Calculated properties

Al(CH3)3_ads on rhodium (100) was studied in rev-vdW-DF2 (remark: this method missed its lab check), where its ΔE_ads (negative for stable adsorption) equals -2.33 eV and its ΔEf (vs. Al(s), CH4(g), H2(g)) equals -0.32 eV.
Within rev-vdW-DF2, atomic Cl adsorbed on Si-terminated tetragonal MoSi2(112) precovered with 1.8 C6H6 per nm² (1.65 nm² cell) (remark: this method missed its lab check on clean surfaces; an adsorbed state may be short-lived) is found to have a ΔE_ads (negative for stable adsorption) of -3.70 eV.
Within RPBE//rev-vdW-DF2, H2O adsorbed on Ru(0001) already carrying 2.9 PF3 adsorbates per square nanometre (in-plane cell area 1.02 nm²) (remark: the same calculation in rev-vdW-DF2 missed its lab check on clean surfaces) is found to have a ΔE_ads (negative for stable adsorption) of -0.28 eV and an adsorption energy relative to that on the clean surface (positive = destabilized) of -0.11 eV.
Within HSE06-D3//r2SCAN+rVV10, SiH2Cl2 adsorbate on an InP(100)-(2×2) slab ending in P dimers that each hold one H atom (molecularly adsorbed at 0.72 per nm²) (remark: not checked against measurements; at best metastable, as a reacted form is lower in r2SCAN+rVV10) is found to have a binding energy to the surface (negative if bound) of -0.65 eV.
the CH4/amorphous Al2O3 adsorption system with a bare substrate (molecularly adsorbed at 0.90 per nm²) was studied in HSE06-D3//r2SCAN+rVV10 (remark: not checked against measurements; one small patch, and a learned potential made the glass), where its binding energy to the surface (negative if bound) equals -0.28 eV.
Within rev-vdW-DF2//r2SCAN+rVV10, SiH2(NMe2)2 adsorbed on Si(111), with one H on each top Si atom (coverage 0.87 per nm², intact) (remark: not checked against measurements) is found to have a binding energy to the surface (negative if bound) of -0.40 eV.
Within rev-vdW-DF2//r2SCAN+rVV10, pyridine adsorbed on bare amorphous HfO2 (molecularly adsorbed at 0.84 per nm²) (remark: not checked against measurements; one small patch, and a learned potential made the glass) is found to have a binding energy to the surface (negative if bound) of -1.71 eV.
Ta(NtBu)(NEt2)3 adsorbed on Si0.5Ge0.5(100), with OH on each dimer's Si and H on its Ge, on alternate sides of the row (molecularly adsorbed at 0.41 per nm²) was studied in RPBE-D3//r2SCAN+rVV10 (remark: not checked against measurements; one random arrangement of the alloy), where its binding energy to the surface (negative if bound) equals -1.09 eV.
Within RPBE//rev-vdW-DF2, Al(C2H5)3 adsorbed on Al-terminated Al3Ti(110) precovered with 10.0 Cl per nm² (1.4 nm² cell) (remark: the same calculation in rev-vdW-DF2 missed its lab check on clean surfaces; the surface itself rearranges; the layer has a lower arrangement that the search missed; may include a further rebuilding of the surface) is found to have a ΔE_ads (negative for stable adsorption) of 0.48 eV.
Within optB88-vdW//rev-vdW-DF2, Al(acac)(CH3)2(ads) on Cu(111) (acac: acetylacetonate) (remark: the same calculation in rev-vdW-DF2 missed its lab check) is found to have a ΔE_ads (negative for stable adsorption) of -0.90 eV and a ΔE_form (ref. Al(s), CH4(g), H2O(g), H2(g)) of 3.41 eV.
GaMe3 adsorbed on GaN(10-10), with one NH2 on each top Ga and one H on each top N (coverage 1.01 per nm², intact) was studied in ωB97M-V//r2SCAN+rVV10 (remark: not checked against measurements), where its binding energy to the surface (negative if bound) equals -1.16 eV.
IrF6 adsorbed on the mixed aluminum/iridium-terminated (110) face of IrAl already covered with 9.8 fluorine atoms per square nanometer (in-plane cell area 1.02 nm²) was studied in rev-vdW-DF2 (remark: this method missed its lab check on clean surfaces; the surface itself rearranges; an adsorbed state may be short-lived; it may split as it lands; the layer has a lower arrangement that the search missed; the search may have missed a lower arrangement of the layer; may include a further rebuilding of the surface), where its ΔE_ads (negative for stable adsorption) equals -4.72 eV.
the I adatom on Ta-precovered, Si-terminated TaSi2(10-12) (17.7 Ta/nm²) (in-plane cell area 1.53 nm²) was studied in optB88-vdW//rev-vdW-DF2 (remark: the same calculation in rev-vdW-DF2 missed its lab check on clean surfaces; the surface itself rearranges; the layer has a lower arrangement that the search missed), where its ΔE_ads (negative for stable adsorption) equals -4.22 eV.
Within HSE06-D3//r2SCAN+rVV10, InMe3 adsorbed on fluorinated anatase TiO2(001), with 4.7 terminal F per nm² (molecularly adsorbed at 0.78 per nm²) (remark: not checked against measurements; the real surface's reconstruction is left out; a bond of the surface opens) is found to have a binding energy to the surface (negative if bound) of -1.04 eV.
Within RPBE//rev-vdW-DF2, SiCl4 adsorption on the Ru/Si-terminated CsCl-type RuSi(110) surface bearing 12.3 F per nm² (in-plane cell area 0.97 nm²) (remark: the same calculation in rev-vdW-DF2 missed its lab check on clean surfaces; the surface itself rearranges; the layer rearranges into a lower form than its reference; an adsorbed state may be short-lived; the layer has a lower arrangement that the search missed; may include a further rebuilding of the surface) is found to have a ΔE_ads (negative for stable adsorption) of 0.20 eV and an adsorption energy relative to that on the clean surface (positive = destabilized) of -0.20 eV.
Within rev-vdW-DF2, MoOF4 adsorbed on Mo(110) already carrying 7.1 CH3 adsorbates per square nanometre (in-plane cell area 1.12 nm²) (remark: this method missed its lab check on clean surfaces; the layer rearranges into a higher form than its reference, and a lower one may exist) is found to have a ΔE_ads (negative for stable adsorption) of -1.82 eV.
AlH(CH3)2/Al3Ta(110) (Al termination, CH3O precoverage 8.6 nm⁻²) (in-plane cell area 1.4 nm²) was studied in optB88-vdW//rev-vdW-DF2 (remark: the same calculation in rev-vdW-DF2 missed its lab check on clean surfaces; the surface itself rearranges; the layer rearranges into a higher form than its reference, and a lower one may exist; an adsorbed state may be short-lived; the layer has a lower arrangement that the search missed), where its ΔE_ads (negative for stable adsorption) equals -0.89 eV.
Within optB88-vdW//rev-vdW-DF2, Si3H8 coadsorbed with a pre-existing C6H6 adlayer (1.7 per nm²) on Si-terminated C54-TiSi2(111) (in-plane cell area 1.82 nm²) (remark: the same calculation in rev-vdW-DF2 missed its lab check on clean surfaces; a pose with a barely broken bond is lower; an adsorbed state may be short-lived; it may split as it lands) is found to have a ΔE_ads (negative for stable adsorption) of -0.76 eV.
W(CO)6 adsorbed on monolayer WSe2 (freestanding) (molecularly adsorbed at 0.66 per nm²) was studied in RPBE-D3//r2SCAN+rVV10 (remark: not checked against measurements), where its binding energy to the surface (negative if bound) equals -0.46 eV.
SiH3(NMe2) adsorbed on GaAs(100)-(2×2), ending in As dimers with one H each (coverage 0.78 per nm², intact) was studied in RPBE-D3//r2SCAN+rVV10 (remark: not checked against measurements), where its binding energy to the surface (negative if bound) equals -0.46 eV.
HBr adsorbed on Ge(111)-(1×1)-H with monolayer H termination of the top Ge atoms (molecularly adsorbed at 0.80 per nm²) was studied in RPBE-D3//r2SCAN+rVV10 (remark: not checked against measurements), where its binding energy to the surface (negative if bound) equals -0.17 eV.
Within rev-vdW-DF2//r2SCAN+rVV10, Ti(NMe2)4 adsorbed on bare Cu2O(111) (coverage 0.81 per nm², intact) (remark: not checked against measurements; partly dissociated, with a bond stretched by over 18%) is found to have a binding energy to the surface (negative if bound) of -2.82 eV.
CH3NH2 adsorbed on the Al-terminated NiAl(100) surface was studied in rev-vdW-DF2 (remark: this method missed its lab check), where its ΔE_ads (negative for stable adsorption) equals -1.48 eV and its formation energy referenced to gas-phase CH4, NH3 and H2 equals -0.44 eV.
W(CH3)6 adsorbed on the I-precovered (4.8 nm⁻²), Si-terminated (112) surface of tetragonal WSi2 (in-plane cell area 1.24 nm²) was studied in optB88-vdW//rev-vdW-DF2 (remark: the same calculation in rev-vdW-DF2 missed its lab check on clean surfaces), where its ΔE_ads (negative for stable adsorption) equals -0.52 eV and its adsorption energy relative to that on the clean surface (positive = destabilized) equals 0.21 eV.